Simulation summary

surface step CHCHCHCHCH* + O* → CHCHCHCHC* + OH* on the (10-11) face of ruthenium
functional: r2SCAN+rVV10//rev-vdW-DF2
remark: the same calculation in rev-vdW-DF2 missed its lab check
activation barrier from the separately adsorbed reactants: 1.39 eV

acac* + CH3CH2OH* → Hacac* + CH3CH2O* on Mo(110), Hacac: acetylacetone (enol), acac: acetylacetonate
functional: r2SCAN+rVV10//rev-vdW-DF2
remark: the same calculation in rev-vdW-DF2 missed its lab check; a lower minimum lies just before the saddle
activation barrier from the separately adsorbed reactants: 0.22 eV